Computed values

| Compound | System | Method | Remark | Result |
|---|---|---|---|---|
| Ru(0001) (clean surface) | tetrakis(dimethylamido)hafnium adsorbed on a full inhibitor layer of octylphosphonic acid (bound by OctPO3H2 → PC8H18O3* + ½ H2; 5.7 per nm²), 1.57 nm² surface unit cell | r2SCAN+rVV10 | not checked against measurements | energy of molecular adsorption, with negative values meaning bound -0.57 eV |
| bare W(110) | WF6 adsorbed on a full inhibitor layer of acetylacetone (enol) (bound by Hacac → C5H7O2* + ½ H2; 2.7 per nm²), less one molecule per cell,, 1.48 nm² cell | r2SCAN+rVV10 | not checked against measurements | energy of molecular adsorption, with negative values meaning bound -2.59 eV |
| (101) surface of α-cristobalite SiO2 at a coverage of 4.9 NH2 nm⁻² | reaction Mo(CO)6 → MoC6O6(NH2)* (in which the surface's Si-N bond parts, with what it took from the surface in brackets), 1.63 nm² periodic slab, gas held at 10 Pa | transition-state theory on HSE06-D3(BJ)//r2SCAN+rVV10 | r2SCAN+rVV10 missed its lab check on sticking probabilities; the product can fall back, so it assumes a further step that takes 1 s; the slab has a lower form; the surface is metastable, as it has a lower form; with estimated vibrations | log10 of the site-normalised net rate (s⁻¹) at 150 °C, parallel reactions not considered -12.0; log10 of the site-normalised net rate (s⁻¹) at 250 °C, parallel reactions not considered -9.7; log10 of the site-normalised net rate (s⁻¹) at 350 °C, parallel reactions not considered -9.1; log10 of the site-normalised net rate (s⁻¹) at 450 °C, parallel reactions not considered -9.6 |
| bare TiN(100) surface | reaction [C2H5O]* + Ru(chd)(CO)3 → [C2H5O]Ru(chd)(CO)2* + CO (Ru(chd)(CO)3 = tricarbonyl(1,3-cyclohexadiene)ruthenium) at a full inhibitor layer of ethanol (bound by EtOH → C2H5O* + ½ H2; 6.7 per nm²), 1.78 nm² surface unit cell | rev-vdW-DF2//r2SCAN+rVV10 | not checked against measurements; from a constrained structure, not a true saddle; its electronic state is in doubt | ΔE‡ (from the adsorbed state) 5.96 eV |
| amorphous HfO2 film surface with an areal OH density of 6.7/nm² | reaction [C6H4FN]H* + Hf(NMe2)4 → [C6H4FN]Hf(NMe2)3* + HNMe2 (Hf(NMe2)4 = tetrakis(dimethylamido)hafnium) at a full inhibitor layer of FC6H4NH2 (bound by FC6H4NH2 + OH* → C6H5NF* + H2O; 3.3 per nm²), 1.19 nm² periodic slab, gas held at 10 Pa | transition-state theory on HSE06-D3(BJ)//r2SCAN+rVV10 | not checked against measurements; an unconfirmed saddle; one patch of a glass that a learned potential made; other bonds change too; with estimated vibrations | base-10 logarithm of the unimolecular rate constant from the adsorbed state in s⁻¹ at 250 °C 0.0 |
| amorphous Al2O3 with 7.2 F per nm² | reaction F* + Hf(MeCp)2Me(OMe) → Me* + Hf(MeCp)2F(OMe) (Hf(MeCp)2Me(OMe) = methoxo(methyl)bis(methylcyclopentadienyl)hafnium), 2.22 nm² cell | r2SCAN+rVV10 | an unconfirmed saddle; one patch of a glass that a learned potential made; the slab has a lower form | Hf–F separation at the saddle point for the bond that forms 2.70 angstrom; C–Al separation at the saddle point for the bond that forms 2.00 angstrom; dTS(Hf–C) of the bond cleaved in the reaction 2.72 angstrom; lower bound on the imaginary frequency of the transition state 34 cm-1 |
| wz-CoO(0001) with 5.7 bridging OH nm⁻², as a model of the native oxide on cobalt | reaction Ru(EtCp)2 → C14H17Ru* + H* (by C-H scission, and then H2O leaves to the gas; Ru(EtCp)2 = bis(ethylcyclopentadienyl)ruthenium) at a full inhibitor layer of (dimethylamino)trimethylsilane (bound by SiMe3(NMe2) + H* → SiC3H9* + C2H7N; 2.8 per nm²), less one molecule per cell,, 1.40 nm² surface unit cell | optB88-vdW//r2SCAN+rVV10 | not checked against measurements; this method nearly closes the oxide's gap | apparent barrier (transition state vs. separated reactants) -0.29 eV; ΔE‡ (from the adsorbed state) 0.89 eV; ΔETS = ETS(with inhibitor) − ETS(without inhibitor), best site on each surface -0.26 eV; energy change of reaction from isolated reactants to adsorbed products -0.47 eV; reaction energy between isolated reactants and isolated products 0.10 eV |
| Cu(100) (clean surface) | reaction Ru(EtCp)2 → C14H17Ru* + H* (by C-H scission; Ru(EtCp)2 = bis(ethylcyclopentadienyl)ruthenium) at a full inhibitor layer of aniline (bound by aniline → C6H6N* + ½ H2; 3.9 per nm²), 1.01 nm² periodic slab, gas held at 10 Pa | transition-state theory on r2SCAN+rVV10 | not checked against measurements; crowded by its periodic images; with estimated vibrations | kB T² d ln k/dT for the reaction from the adsorbed state at 250 °C 2.67 eV; log10 of the attempt frequency for reaction from the adsorbed state in s⁻¹ at 250 °C 13.7; base-10 logarithm of the unimolecular rate constant from the adsorbed state in s⁻¹ at 250 °C -12.0 |